Computed values

reaction Hf(Cp)* + H* → Hf* + CpH* on Si-terminated HfSi(210) (axes b < c < a) / r2SCAN+rVV10//rev-vdW-DF2 (remark: the same calculation in rev-vdW-DF2 missed its lab check; only an estimate, as no saddle converged) / activation barrier from reactants adsorbed at infinite separation 3.22 eV